GaBN2 in P-4m2 by DFT-PBEsol => effective mass of electrons 0.46 m_e
Ba2In2O5 in Ima2, -2% uniaxial strain along [010] by DFT-PBEsol => effective mass of electrons 0.25 m_e
C5H4F2OS2 in C2/c by r2SCAN+rVV10 => effective mass of electrons 2.06 m_e
C16H2Br2F10N4 in P-1, at 6 GPa by r2SCAN+D4 => effective mass of electrons 3.05 m_e